Sb4Te5Se in Cm, (010) surface, 8.5 Å film; DFT (r2SCAN) (remark: doubtful: it includes the strain energy of another functional's geometry); surface energy 0.22 J/m2